Within PBEsol, AuNi in P4/nmm (under 2 GPa) is found to have a magnetic moment per atom of 0.25 μ_B/atom. Within PBEsol, Fe2MnPt in I4/mmm (remark: not the ground state) is found to have a ρ_calc of 11.75 g/cc, an average nearest-neighbour interatomic distance of 2.535 Å, a unit cell dimension a of 3.585 Å, a unit cell dimension c of 7.952 Å and a ⟨d_NN⟩ (Pt site, 12-fold coordination) of 2.630 Å. Within PBEsol, CuRbSe in I4/mmm is found to have a cell volume per atom of 35.5 Å3/atom. Within r²SCAN, Co4ErMn in F-43m is found to have a magnetic moment per atom of 2.21 μ_B/atom.